| compound | system | theory | remark | ¹⁷⁷Hf Fermi contact hyperfine interaction [MHz] | dipolar ¹⁷⁷Hf hyperfine coupling constant T (A∥ = a_iso + 2T) [MHz] |
|---|---|---|---|---|---|
| m-hafnium oxide | Nb_Hf-C_O, charge -2, spin 1/2, on the O site with 4 Hf at a mean 2.20 Å, about C1 symmetry, nucleus: Hf with 7 O at 2.05 to 2.27 Å, 3.43 Å from the atom with the most spin | PBEsol on HSE06 geometries | hardly checked against measurements for such a metal; the isotropic part lacks core polarization | 13.9 | -0.15 |